Calculated properties

According to HSE, stannite-type CuZn<sub>2</sub>GaSe<sub>4</sub> has a HSE06 hole complexity factor of 1.1, a smallest principal hole effective mass (HSE06) of 0.57 m0, a largest eigenvalue of the HSE06 hole effective mass tensor of 0.72 m0, a smallest HSE06 direct gap between the top two valence bands near the band edge of 0.01 eV, an assured N<sub>v</sub>*K* for holes (HSE06) of 1.1 and an assured HSE06 hole DOS effective mass of 0.69 m0.

According to r²SCAN, iridium copper boride (Ir<sub>4</sub>Cu<sub>2</sub>B<sub>3</sub>) in No. 38 has an incompressibility of 267 GPa.

According to r²SCAN, ZrMnSb in P4/nmm has a ρ of 7.41 g/cm3, an energy above the lowest-energy combination of other phases of 27 meV atom⁻¹, a cohesive energy (E<sub>coh</sub>) of 4.34 eV atom⁻¹ and a N(E<sub>F</sub>) of 0.50 per eV per atom.

According to r²SCAN, a (100) slab of zinc zirconium nitride (ZnZr<sub>6</sub>N<sub>3</sub>) in No. 11 has a specific surface energy of 1.69 J m-2.

At the the study of a defect (r2SCAN, against HSE06's band edges) level, Li at an interstitial site (Li<sub>i</sub>) in tin sulfide (SnS<sub>2</sub>) in No. 227 shows a defect formation energy for a midgap Fermi level, minimized over the allowed atomic chemical potentials of -0.78 eV and a midgap interstitial formation energy E<sub>form</sub> relative to the elemental phase of -2.94 eV.

At the r²SCAN level, lanthanum hafnium selenide (La<sub>2</sub>HfSe<sub>5</sub>) in No. 62 shows a ρ of 7.06 g/cm3, an energy above the lowest-energy combination of other phases of -4 meV atom⁻¹ and a cohesive energy (E<sub>coh</sub>) of 5.41 eV atom⁻¹.

According to r2SCAN+rVV10, K2Pt3SnSe6 in P-3m1 has a ρ of 6.60 g/cm3, an energy above the lowest-energy combination of other phases of 4 meV atom⁻¹ and a cohesive energy (E<sub>coh</sub>) of 4.08 eV atom⁻¹.

At the r²SCAN level, intermetallic TiSn<sub>2</sub> in No. 70 shows an incompressibility of 72 GPa.

At the r²SCAN level, a dilute solid solution of tin in intermetallic Rh<sub>7</sub>Ir<sub>3</sub> in No. 12 shows an E<sub>sol</sub>(Sn) of -0.87 eV, a ΔH<sub>sol</sub>(Sn) at saturation of 0.27 eV and a V(cell with one Sn solute) − V(pristine cell) of 4.8 Å3.

According to r²SCAN, intermetallic La<sub>4</sub>Ag<sub>3</sub>Ga in No. 123 has a formation energy from the elements of -0.36 eV atom⁻¹.

According to the study of doping limits (r2SCAN, against HSE06's band edges), AgCd2GaO4 in I-42m has an E<sub>C</sub> − E<sub>F</sub> at the n-type doping limit of -0.96 eV and a p-type doping limit above the VBM of 1.51 eV.

At the r2SCAN+rVV10 level, intermetallic NbCu in No. 59 shows a mean specific surface energy of the Wulff polyhedron of 2.445 J m-2, a particle flatness (Wulff model) of 1.01, an elongation of the Wulff polyhedron of 1.11 and a 5 nm particle formation energy of 0.409 eV atom⁻¹.

According to r2SCAN+rVV10, HgCdPI in No. 51 has an incompressibility of 31 GPa.

At the r²SCAN level, intermetallic Ag<sub>3</sub>ZnIn<sub>3</sub> in No. 148 shows a net magnetization of 0.00 μB per atom.

At the the study of doping limits (r2SCAN, against HSE06's band edges) level, barium phosphide (BaP<sub>10</sub>) in No. 36 shows an E<sub>C</sub> − E<sub>F</sub> at the n-type doping limit of -0.08 eV.

At the HSE06+D3 level, Cd<sub>5</sub>OS<sub>4</sub> in No. 82 shows a formation energy from the elements of -0.78 eV atom⁻¹.